Simulation summary

HfTh3Pd12 (P-3m1), neutral Th vacancy (site 1 of 2), 32-atom cell
functional: r²SCAN
mean outward shift of the defect site's first shell of neighbours: -0.066 Å
largest shift of a host atom: 0.255 Å

trigonal Zr6CN5 (P-3m1), neutral point defect V_{Zr} (site 2 of 3), 36-atom cell
functional: r²SCAN
mean outward shift of the defect site's first shell of neighbours: 0.126 Å
largest shift of a host atom: 0.138 Å

cubic RuGe (Pm-3m), neutral point defect V_{Ru}, 32-atom cell
functional: r²SCAN
mean outward shift of the defect site's first shell of neighbours: -0.052 Å
largest shift of a host atom: 0.052 Å

orthorhombic ordered Zr0.5Ti0.5H (Pmmm), neutral point defect Zr_{Ti}, 32-atom cell
functional: PBEsol
mean outward shift of the defect site's first shell of neighbours: 0.118 Å
largest shift of a host atom: 0.121 Å

monoclinic SnSi5 (P2/m), neutral point defect V_{Sn}, 24-atom cell
functional: PBE
mean outward shift of the defect site's first shell of neighbours: -0.544 Å
largest shift of a host atom: 1.296 Å

orthorhombic PbSiGe2 (Pmn21), neutral point defect V_{Ge} (next to 1 Pb and 3 Si), 32-atom cell
functional: r²SCAN
mean outward shift of the defect site's first shell of neighbours: -0.450 Å
largest shift of a host atom: 2.072 Å

Cd2VAsO7 (Cm), neutral O vacancy (site 3 of 5), 33-atom cell
functional: LDA
mean outward shift of the defect site's first shell of neighbours: -0.139 Å
largest shift of a host atom: 0.592 Å

tetragonal ordered ZnSe0.5Te0.25S0.25 (I-42m), neutral point defect V_{Se}, 32-atom cell
functional: r²SCAN
mean outward shift of the defect site's first shell of neighbours: -0.072 Å
largest shift of a host atom: 0.948 Å

trigonal Ga5AlP6 (P3m1), neutral point defect V_{Ga} (site 1 of 5), 48-atom cell
functional: PBE
mean outward shift of the defect site's first shell of neighbours: -0.067 Å
largest shift of a host atom: 0.085 Å

orthorhombic TiCo3Al2 (Pmma), neutral point defect Co_{Al} (site 2 of 2), 24-atom cell
functional: PBE
mean outward shift of the defect site's first shell of neighbours: -0.008 Å
largest shift of a host atom: 0.062 Å

Sn2SiGe3 (P3m1), neutral Ge vacancy (next to 1 Ge and 3 Sn), 24-atom cell
functional: PBEsol
mean outward shift of the defect site's first shell of neighbours: -0.357 Å
largest shift of a host atom: 0.376 Å

ZrTaCN (P3m1), neutral C-on-N antisite, 36-atom cell
functional: PBE
mean outward shift of the defect site's first shell of neighbours: -0.007 Å
largest shift of a host atom: 0.024 Å

trigonal TiSnS3Se (P3m1), neutral point defect Ti_{Sn} (next to 6 S), 36-atom cell
functional: r2SCAN+D3(BJ)
mean outward shift of the defect site's first shell of neighbours: -0.088 Å
largest shift of a host atom: 0.130 Å

orthorhombic ordered CaMg0.5Cd0.5NI (Cmm2), neutral point defect Mg_{Ca}, 32-atom cell
functional: PBEsol
mean outward shift of the defect site's first shell of neighbours: -0.147 Å
largest shift of a host atom: 0.147 Å

orthorhombic AgCuAl2 (Pmmm), neutral point defect V_{Al}, 32-atom cell
functional: PBEsol
mean outward shift of the defect site's first shell of neighbours: -0.069 Å
largest shift of a host atom: 0.230 Å

tetragonal zirconium dioxide, neutral point defect V_{O}, 24-atom cell
functional: LDA
mean outward shift of the defect site's first shell of neighbours: -0.042 Å
largest shift of a host atom: 0.081 Å

monoclinic InAl2Sb3 (Cm), neutral point defect V_{In}, 30-atom cell
functional: r²SCAN
mean outward shift of the defect site's first shell of neighbours: -0.338 Å
largest shift of a host atom: 0.467 Å

rutile VO2 (P42/mnm), neutral V vacancy, 24-atom cell
functional: PBEsol
mean outward shift of the defect site's first shell of neighbours: 0.119 Å
largest shift of a host atom: 0.291 Å

orthorhombic titanium monosilicide (Cmmm), neutral point defect V_{Ti}, 32-atom cell
functional: PBEsol
mean outward shift of the defect site's first shell of neighbours: -0.059 Å
largest shift of a host atom: 0.143 Å

trigonal PdTeSe (P3m1), neutral point defect V_{Pd}, 27-atom cell
functional: PBEsol
mean outward shift of the defect site's first shell of neighbours: 0.241 Å
largest shift of a host atom: 0.375 Å

Zr3Te2S (R32), neutral Te vacancy, 24-atom cell
functional: PBE
mean outward shift of the defect site's first shell of neighbours: -0.073 Å
largest shift of a host atom: 0.102 Å

Ta4NbN5 (P-6m2), neutral Nb-on-Ta antisite (site 2 of 2), 40-atom cell
functional: r²SCAN
mean outward shift of the defect site's first shell of neighbours: 0.010 Å
largest shift of a host atom: 0.011 Å

ilmenite-type calcium stannate, neutral point defect Sn_{Ca}, 30-atom cell
functional: PBEsol
mean outward shift of the defect site's first shell of neighbours: 0.079 Å
largest shift of a host atom: 0.091 Å

rhombohedral CuInAl4S8 (R3m), neutral point defect V_{S} (next to 4 Al), 28-atom cell
functional: PBE
mean outward shift of the defect site's first shell of neighbours: 0.008 Å
largest shift of a host atom: 0.348 Å

rhombohedral YAl3O6 (R3), neutral point defect V_{Al} (site 2 of 3), 40-atom cell
functional: PBEsol
mean outward shift of the defect site's first shell of neighbours: 0.214 Å
largest shift of a host atom: 0.326 Å

Ge3Si3N8 (Imm2), neutral N vacancy (site 3 of 4), 28-atom cell
functional: PBE
mean outward shift of the defect site's first shell of neighbours: 0.008 Å
largest shift of a host atom: 0.164 Å

YB2C2 (P4/mbm), neutral B vacancy, 40-atom cell
functional: r²SCAN
mean outward shift of the defect site's first shell of neighbours: 0.094 Å
largest shift of a host atom: 0.222 Å

Ti3CN2 (P-3m1), neutral Ti vacancy (next to 3 C and 3 N), 24-atom cell
functional: r²SCAN
mean outward shift of the defect site's first shell of neighbours: 0.076 Å
largest shift of a host atom: 0.102 Å

orthorhombic TaWN2 (Imm2), neutral point defect W_{Ta}, 32-atom cell
functional: PBE
mean outward shift of the defect site's first shell of neighbours: -0.001 Å
largest shift of a host atom: 0.022 Å

tetragonal ordered Cd0.25Hg0.75I2 (P-42m), neutral point defect V_{I} (next to 2 Hg), 24-atom cell
functional: PBE+D3(BJ)
mean outward shift of the defect site's first shell of neighbours: 0.536 Å
largest shift of a host atom: 0.544 Å

cubic perovskite barium zirconate, neutral point defect V_{Zr}, 40-atom cell
functional: r²SCAN
mean outward shift of the defect site's first shell of neighbours: 0.101 Å
largest shift of a host atom: 0.112 Å

monoclinic ordered Hf0.5Zr0.5O2 (Pc), neutral point defect V_{O} (site 1 of 4), 24-atom cell
functional: PBE
mean outward shift of the defect site's first shell of neighbours: -0.001 Å
largest shift of a host atom: 0.066 Å